Calculated properties

orthorhombic CaZrO3 (Pnma) by DFT (PBEsol) → calculated least direct gap 4.02 eV
GeMnP2 chalcopyrite by AM05 → calculated least direct gap 0.32 eV